Calculated properties

Task: estimate the r2SCAN result for a TiN(001)/a-ZrO₂/TiN(001) stack (interface 2) (remark: one small model of the interface).
Answer: areal density of N-Zr bonds from electrode to oxide 6.0 per nm², mean length of N-Zr bonds from electrode to oxide 2.37 Å, areal density of Ti-O bonds from electrode to oxide 11.2 per nm² and mean length of Ti-O bonds from electrode to oxide 2.11 Å